Calculated properties

When a neutral V vacancy (site 1 of 2) in NbWV2O8 (space group Cmm2) (24-atom cell) is calculated with DFT (PBEsol), the mean outward shift of the defect site's first shell of neighbours is 0.122 Å and the largest shift of a host atom is 0.177 Å.
When Pb2Si4C3Ge3 (space group Cm) is calculated with PET-OMat-S (machine-learned potential), the energy of formation is 0.43 eV/atom.
We ran HSEsol on the HgZnS2(11-20) surface (space group P3m1) (film 7.9 angstroms in thickness) and found that its electron affinity is 4.11 eV.
When a (11-20) film of NbSiC2 (about 8 Å thick, with W for the outermost Nb) is calculated with DFT (PBE), the density of states at the Fermi level is 0.360 states/eV per atom.
We ran DFT (PBEsol) on the wurtzite AlP(10-10) surface (film 16.7 angstroms in thickness) and found that its surface energy is 0.87 J/m2.
When a neutral Ge monovacancy in MgGeCS (space group Pmm2) (32-atom supercell, elemental reference states) is calculated with DFT (PBEsol) (remark: doubtful), the defect formation energy is 5.24 eV.
When Hf2TaNbTe8 (space group C2/m) is calculated with DFT-LDA (remark: doubtful: it includes the strain energy of another functional's geometry), the energy of formation is -0.57 eV/atom.
We ran r2SCAN+SOC on the HfZrSi2(100) surface (space group P21/c) (film 12.2 angstroms in thickness) and found that its density of states within about 0.2 eV of the Fermi level is 0.442 states/eV per atom.
We ran DFT-LDA on a neutral Sb monovacancy (next to 1 Ga and 3 In) in InGaPSb (space group R3m) (32-atom supercell, elemental reference states) (remark: doubtful: it includes the strain energy of another functional's geometry) and found that its defect formation energy is 1.60 eV.
When the neutral O interstitial in bcc Ta (32-site supercell) is calculated with optB86b-vdW, the density of states within about 0.4 eV of the Fermi level is 1.142 states/eV per atom.
We ran r2SCAN meta-GGA on the (001) surface of WPt (space group Pmma) (5.0 Å film) (remark: doubtful: it includes the strain energy of another functional's geometry) and found that its surface energy is 2.24 J/m2.
We ran DFT (PBE) on the PtAs2(10-11) surface (space group P-3m1) (film 13.1 angstroms in thickness) and found that its mean distance to the nearest neighbour is 2.514 Å, its distance between the film's outermost nuclei is 10.82 Å and its shortest distance between two atoms is 2.447 Å.